| formula | space group | system | functional | remark | result |
|---|---|---|---|---|---|
| Sn2Ge3Si7 | Cm | Al-on-Ge substitution (next to 2 Ge and 2 Si), 1 out of 9 | PBEsol | - | energy of substitution 0.40 eV |
| Ta3WMo8 | Immm | - | EAM (force field) | - | modulus of rigidity (Hill average) 108.5 GPa; aggregate Young's modulus Y (VRH) 284.6 GPa; Poisson's ratio from the Hill-averaged bulk and shear moduli 0.312; isotropic aggregate V_P 5.572 km s⁻¹; polycrystalline shear wave velocity 2.912 km s⁻¹; θ_D from elastic constants 383.6 K |
| AlB2P2As | - | (100)-oriented film, ~9 Å thick, indexed on the ordered crystal's axes, outermost As replaced by N | PBEsol | - | electronic density of states near the Fermi level (within about 0.2 eV) 0.143 states/eV per atom |
| InAl3P2Sb2 | Cmm2 | Si-on-Sb substitution, 1 out of 8 | PET-OMAD-S+D3(BJ) (machine-learned potential) | - | energy of substitution 0.74 eV |
| U4Re7Si6 | Im-3m | Ga-on-Si substitution, 1 out of 12 | r2SCAN | - | lattice constant a 8.224 Å; average distance from the dopant site to its 5 nearest neighbors 2.639 Å; ΔV_atom/V_atom 0.323 % |
| VSn2S4Se2 | C2/m | freestanding sheet, 1-layer slab | LDA | - | total magnetic moment per atom 0.11 μ_B/atom |
| CaRhGa3 | I4mm | neutral Ga vacancy (8-fold site), 25-atom cell, from the pure elements | rMS-RPBEl | doubtful: it includes the strain energy of another functional's geometry | E_form 1.53 eV |
| Zn26Cd | C2/m | - | HSE06 | - | electronic density of states near the Fermi level (within about 0.4 eV) 0.173 states/eV per atom |